| crystal | symmetry | system | theory | remark | result |
|---|---|---|---|---|---|
| Al5N6Sc | P3m1, #156 | N_i[0], periodic cell with 48 atoms | Hartree-Fock | doubtful | calculated widest gap near the Fermi level 9.498 eV |
| ordered Hf0.5Zr0.25Ti0.25Te2 | C2/m, #12 | two-dimensional structure, number of layers: 2 | r2SCAN+rVV10 | - | cleavage energy 0.34 J/m2 |
| BrCsGeI2 | P1, #1 | Br_i[0], periodic cell with 30 atoms | PBEsol | - | largest shift of a host atom 1.606 Å |
| Br2CoO2Sr2 | I4/mmm, #139 | P_O, 1/10 substitution | r2SCAN+D3(BJ) | doubtful: two programs disagree under rVV10 | substitution energy 5.07 eV |
| Cd2S2SeSn | P3m1, #156 | (11-20) surface, 7.9 Å thick | r2SCAN+D3(BJ) | - | electron affinity 3.87 eV |
| Ni3V2 | Cmcm, #63 | - | HSE06 | - | net magnetic moment 0.70 μB/atom |
| AmP (americium monophosphide) | Fm-3m, #225 | - | HSE06 | - | net magnetic moment 3.00 μB/atom |
| RhSnY2 | P2_1/m, #11 | (100) surface, 11.6 Å thick | PBEsol | - | work function 3.84 eV |